DFT results

Task: estimate the PET-OMAD-S (machine-learned potential) result for MgTl3 (P63/mmc) (-3% strain applied along the [11-20] axis).
Answer: energy relative to the unstrained cell 1.582 meV/atom and uniaxial stress, positive in tension -0.698 GPa

Task: estimate the PET-OMAD-S (machine-learned potential) result for Ta2Nb2TiC5 (Cm) (-1.2% biaxial strain in the (010) plane).
Answer: energy relative to the unstrained cell 5.141 meV/atom and mean in-plane stress, positive in tension -6.434 GPa

Q: What does DFT (LDA) give for TiLa2MgO6 (P21/c) (strained +0.75% in shear between [010] and [100])?
A: The energy relative to the unstrained cell is 0.186 meV/atom and the shear stress is 0.671 GPa.

Task: estimate the DFT-PBEsol result for hexagonal WO3 (P6/mmm) (+0.8% uniaxial strain along [0001]).
Answer: energy relative to the unstrained cell 1.601 meV/atom and uniaxial stress, positive in tension 4.536 GPa

Task: estimate the DFT-PBEsol result for hafnium titanate (HfTiO4) (I-4m2) (+2% biaxial strain parallel to (001), zero out-of-plane strain).
Answer: energy relative to the unstrained cell 13.68 meV/atom and mean in-plane stress, positive in tension 8.700 GPa

Q: What does PET-OMat-S (machine-learned potential) give for Ga2InLuO6 (P-3m1) (-3% (0001) biaxial strain)?
A: The energy relative to the unstrained cell is 18.64 meV/atom and the mean in-plane stress, positive in tension is -8.798 GPa.

Task: estimate the rev-vdW-DF2 result for niobium(V) oxychloride (NbOCl3) (P-421m) (+1.2% strain applied along the [100] axis).
Answer: energy relative to the unstrained cell 0.019 meV/atom and uniaxial stress, positive in tension 0.177 GPa

Q: What does GFN1-xTB (tight binding) give for SnSi2Ge3 (I-4m2) (-1.5% (001) biaxial strain)?
A: The energy relative to the unstrained cell is 3.484 meV/atom and the mean in-plane stress, positive in tension is -1.539 GPa.

Q: What does PET-MAD-S 1.6 (machine-learned potential) give for BiSnInAg9 (P3m1) (-1% (0001) biaxial strain)?
A: The energy relative to the unstrained cell is 1.112 meV/atom and the mean in-plane stress, positive in tension is -0.943 GPa.

Task: estimate the PET-OMat-S (machine-learned potential) result for GaAlTi2O6 (R3) (+3% biaxial strain parallel to (0001), zero out-of-plane strain).
Answer: energy relative to the unstrained cell 25.14 meV/atom and mean in-plane stress, positive in tension 11.85 GPa

Task: estimate the MACE-MPA-0+D3(BJ) (machine-learned potential) result for AlB5N6 (R32) (+2% biaxial strain parallel to (0001), zero out-of-plane strain).
Answer: energy relative to the unstrained cell 20.02 meV/atom and mean in-plane stress, positive in tension 16.35 GPa

Q: What does PET-OMAD-S (machine-learned potential) give for In6Se7 (P21/m) (+2.4% biaxial strain parallel to (001), zero out-of-plane strain)?
A: The energy relative to the unstrained cell is 8.098 meV/atom and the mean in-plane stress, positive in tension is 2.005 GPa.

Q: What does DFT-PBE give for cubic rubidium selenide (+0.8% (110) biaxial strain)?
A: The energy relative to the unstrained cell is 0.379 meV/atom and the mean in-plane stress, positive in tension is 0.185 GPa.

Task: estimate the SevenNet-0 (machine-learned potential) result for Mn3Ni3AsP2 (P-6) (-1.2% biaxial strain in the (0001) plane).
Answer: energy relative to the unstrained cell 2.693 meV/atom and mean in-plane stress, positive in tension -3.167 GPa

Task: estimate the PET-OMat-S (machine-learned potential) result for Ti3ZrO8 (C222) (-2.4% strain applied along the [001] axis).
Answer: energy relative to the unstrained cell 3.091 meV/atom and uniaxial stress, positive in tension -3.283 GPa

Q: What does PET-OMAD-S (machine-learned potential) give for titanium mononitride (TiN) (strained +3.6% in shear between [110] and [001])?
A: The energy relative to the unstrained cell is 4.883 meV/atom and the shear stress is 4.607 GPa.